Computed values

compound & space group & case & theory & remark & highest Γ-point phonon frequency [cm⁻¹] \\
\hline
Ag$_{2}$MgSiS$_{4}$ & No. 121 & at 2 GPa & r²SCAN+D3(BJ) & without LO-TO splitting & 527 \\
Ga$_{3}$AuPd$_{2}$Mg$_{3}$ & No. 189 & - & PET-OMat-S (machine-learned potential) & without LO-TO splitting & 256 \\
alpha-molybdenum monoboride & - & - & PBEsol & without LO-TO splitting & 672 \\
VWGe2Si2 & P4mm & - & PBEsol & without LO-TO splitting & 396 \\
Al$_{2}$Mg$_{2}$Te$_{4}$Se & No. 164 & -0.5% uniaxial strain along [1-100] & r²SCAN+D3(BJ) & without LO-TO splitting & 419 \\
Ti2CO & I41/amd & - & HSE06 & without LO-TO splitting & 716 \\
Pt3Pd & I4/mmm & -1.5% biaxial strain in the (001) plane & HSE06 & without LO-TO splitting & 206 \\
TiGaAl2 & I4/mmm & - & PET-OMat-S (machine-learned potential) & without LO-TO splitting & 335 \\